Within HSE06, Tc on C's site in C (space group Fd-3m) (charge +1, spin 1, about Td symmetry, nucleus: C with 4 C at 1.53 to 1.55 Å, 4.39 Å from the atom with the most spin, mean of 12 alike) is found to have an A_iso(¹³C) of 0.24 MHz, a ¹³C anisotropic hyperfine parameter b (A∥ = a + 2b) of 0.22 MHz and a N↑ − N↓ in the atom's Voronoi cell of 0.000 electrons.
Within r²SCAN on HSE06 geometries, Mg on the Si site (Mg_Si) in zinc-blende SiC (3C polytype, charge -1, spin 1/2, about C3v symmetry, nucleus: C with 3 Si at 1.82 to 1.83 Å and 1 Mg at 2.06 Å, 3.44 Å from the atom with the most spin, mean of 3 alike) (remark: in a test radical the isotropic part was over 25% off the all-electron value) is found to have an A_iso(¹³C) of 6.30 MHz and a ¹³C anisotropic hyperfine parameter b (A∥ = a + 2b) of 4.51 MHz.